With DFT-PBEsol, we obtain for ordered LiSn0.5Ge0.5S2 in Cm, monoclinic a net magnetic moment μ of 0.00 μB/atom. With a learned potential, at 300 K with vibrations, on a structure that the potential relaxed and DFT didn't, we obtain for Li3In in Fm-3m, cubic a MLIP atomic volume at 300 K with phonon contributions of 18.64 Å³/atom.